DFT results

compound	space group	system	theory	remark	calculated E_gap [eV]
SrPb4Se5	Immm	on the lattice of SrSn4Se5	DFT-r2SCAN	-	1.10
ZnNaRbF6	P312	in the RbNaHgF6 lattice	DFT-HSE06	doubtful: a missing or small moment may come from starting with too little spin, or none	0.00